Hf$_3$Lu$_4$O$_{12}$ (P$\bar{1}$) was studied in r2SCAN, where its mean Bader charge (Lu) equals 2.22 e, its mean Bader charge (Hf) equals 2.71 e and its mean Bader charge (O) equals -1.41 e.
Au$_3$CaPd$_2$ (P6/mmm) was studied in r2SCAN, where its mean Bader charge (Ca) equals 1.51 e, its mean Bader charge (Pd) equals -0.27 e and its mean Bader charge (Au) equals -0.32 e.
Br$_2$Cl$_5$Mg$_2$Rb$_3$ (I4/mmm) was studied in r2SCAN+rVV10, where its mean Bader charge (Rb) equals 0.86 e, its mean Bader charge (Mg) equals 1.74 e, its mean Bader charge (Br) equals -0.84 e and its mean Bader charge (Cl) equals -0.88 e.
Within r2SCAN+rVV10, Cu4HfTe4 (I-42m) is found to have a mean Bader charge (Cu) of 0.13 e, a mean Bader charge (Hf) of 1.67 e and a mean Bader charge (Te) of -0.55 e.
AgMg$_2$Nb$_2$O$_8$ (P$\bar{1}$) was studied in r2SCAN, where its mean Bader charge (Ag) equals 1.15 e, its mean Bader charge (Mg) equals 1.76 e, its mean Bader charge (Nb) equals 2.83 e and its mean Bader charge (O) equals -1.29 e.
Within r2SCAN+rVV10, C$_6$H$_8$ClN$_3$O$_5$ (P$\bar{1}$) is found to have a mean Bader charge (C) of 0.14 e, a mean Bader charge (H) of 0.36 e, a mean Bader charge (O) of -1.08 e, a mean Bader charge (N) of -0.52 e and a mean Bader charge (Cl) of 3.29 e.
Within r2SCAN, ZrPtGe (Pnma) is found to have a mean Bader charge (Zr) of 1.64 e, a mean Bader charge (Pt) of -1.20 e and a mean Bader charge (Ge) of -0.44 e.
Within r2SCAN, As$_2$CuY (I4/mmm) is found to have a mean Bader charge (Y) of 1.77 e, a mean Bader charge (Cu) of 0.11 e and a mean Bader charge (As) of -0.94 e.
AuSY$_2$ (Cmcm) was studied in r2SCAN, where its mean Bader charge (Y) equals 1.76 e, its mean Bader charge (Au) equals -1.83 e and its mean Bader charge (S) equals -1.69 e.
C$_{14}$H$_4$N$_4$F$_6$ (P$\bar{1}$) was studied in r2SCAN+rVV10, where its mean Bader charge (C) equals 0.61 e, its mean Bader charge (H) equals 0.13 e, its mean Bader charge (N) equals -1.24 e and its mean Bader charge (F) equals -0.68 e.
Within r2SCAN, Ag$_2$Al (Pnma) is found to have a mean Bader charge (Ag) of -0.50 e and a mean Bader charge (Al) of 1.00 e.
AgCl$_6$LiPu (P$\bar{3}$1c) was studied in r2SCAN+U, where its mean Bader charge (Li) equals 0.92 e, its mean Bader charge (Ag) equals 0.70 e, its mean Bader charge (Pu) equals 2.29 e and its mean Bader charge (Cl) equals -0.65 e.
Within r2SCAN, LiCa2Fe2N3 (C2/c) is found to have a mean Bader charge (Li) of 0.85 e, a mean Bader charge (Ca) of 1.47 e, a mean Bader charge (Fe) of 0.61 e and a mean Bader charge (N) of -1.67 e.
Ca2Mn9O13 (P-1) was studied in r2SCAN+U, where its mean Bader charge (Ca) equals 1.57 e, its mean Bader charge (Mn) equals 1.62 e and its mean Bader charge (O) equals -1.36 e.
CrS$_2$Sb (R$\bar{3}$m) was studied in r2SCAN, where its mean Bader charge (Cr) equals 1.41 e, its mean Bader charge (Sb) equals 0.47 e and its mean Bader charge (S) equals -0.94 e.
C$_{13}$H$_{12}$ClNO$_3$S (P$\bar{1}$) was studied in r2SCAN+rVV10, where its mean Bader charge (C) equals 0.09 e, its mean Bader charge (H) equals 0.11 e, its mean Bader charge (O) equals -1.31 e, its mean Bader charge (N) equals -1.42 e, its mean Bader charge (S) equals 3.16 e and its mean Bader charge (Cl) equals -0.28 e.
Within r2SCAN, B$_4$Ta$_2$Zr (Immm) is found to have a mean Bader charge (Zr) of 1.67 e, a mean Bader charge (Ta) of 1.16 e and a mean Bader charge (B) of -1.00 e.
ScNi2Zn (Fm-3m) was studied in r2SCAN, where its mean Bader charge (Sc) equals 1.52 e, its mean Bader charge (Ni) equals -0.72 e and its mean Bader charge (Zn) equals -0.08 e.
Within r2SCAN, SrO2 (C2/c) is found to have a mean Bader charge (Sr) of 1.62 e and a mean Bader charge (O) of -0.81 e.
Within r2SCAN, HfMnS$_6$Sc$_2$ (R3) is found to have a mean Bader charge (Mn) of 1.31 e, a mean Bader charge (Sc) of 1.89 e, a mean Bader charge (Hf) of 2.26 e and a mean Bader charge (S) of -1.23 e.
Mg$_2$O$_7$PV (Cm) was studied in r2SCAN, where its mean Bader charge (Mg) equals 1.78 e, its mean Bader charge (V) equals 2.34 e, its mean Bader charge (P) equals 3.89 e and its mean Bader charge (O) equals -1.40 e.
Within r2SCAN+rVV10, PbS$_4$Tl$_2$Zr (C2/c) is found to have a mean Bader charge (Tl) of 0.61 e, a mean Bader charge (Pb) of 1.08 e, a mean Bader charge (Zr) of 2.18 e and a mean Bader charge (S) of -1.12 e.
Co$_2$PtRb$_2$S$_4$ (Fmmm) was studied in r2SCAN, where its mean Bader charge (Rb) equals 0.83 e, its mean Bader charge (Co) equals 0.65 e, its mean Bader charge (Pt) equals 0.03 e and its mean Bader charge (S) equals -0.75 e.
NaPd$_4$Sr (F$\bar{4}$3m) was studied in r2SCAN, where its mean Bader charge (Na) equals 0.80 e, its mean Bader charge (Sr) equals 1.36 e and its mean Bader charge (Pd) equals -0.54 e.
Within r2SCAN, Hf$_2$Sc$_6$Zr (P$\bar{6}$m2) is found to have a mean Bader charge (Sc) of 0.67 e, a mean Bader charge (Hf) of -1.33 e and a mean Bader charge (Zr) of -1.23 e.
C$_{16}$H$_{15}$AgClN$_3$ (P$\bar{1}$) was studied in r2SCAN+rVV10, where its mean Bader charge (Ag) equals 0.42 e, its mean Bader charge (C) equals 0.07 e, its mean Bader charge (N) equals -0.63 e, its mean Bader charge (H) equals 0.06 e and its mean Bader charge (Cl) equals -0.67 e.
Cl$_7$Rb$_3$U (Cm) was studied in r2SCAN+U, where its mean Bader charge (Rb) equals 0.88 e, its mean Bader charge (U) equals 2.47 e and its mean Bader charge (Cl) equals -0.73 e.
Within r2SCAN+rVV10, CdInSbSe (R3m) is found to have a mean Bader charge (Cd) of 0.70 e, a mean Bader charge (In) of 0.66 e, a mean Bader charge (Sb) of -0.52 e and a mean Bader charge (Se) of -0.83 e.
CaMnCoGe2 (I-4m2) was studied in r2SCAN, where its mean Bader charge (Ca) equals 1.40 e, its mean Bader charge (Mn) equals 0.47 e, its mean Bader charge (Co) equals -0.19 e and its mean Bader charge (Ge) equals -0.84 e.
Within r2SCAN+rVV10, CTe$_2$V$_2$ (R$\bar{3}$m) is found to have a mean Bader charge (V) of 1.32 e, a mean Bader charge (C) of -1.79 e and a mean Bader charge (Te) of -0.43 e.
CdZnO2 (Pc) was studied in r2SCAN, where its mean Bader charge (Cd) equals 1.23 e, its mean Bader charge (Zn) equals 1.27 e and its mean Bader charge (O) equals -1.25 e.
Within r2SCAN+U+rVV10, I$_4$Mn$_3$O$_4$Sb$_2$ (Cmce) is found to have a mean Bader charge (Mn) of 1.38 e, a mean Bader charge (Sb) of 1.87 e, a mean Bader charge (O) of -1.34 e and a mean Bader charge (I) of -0.63 e.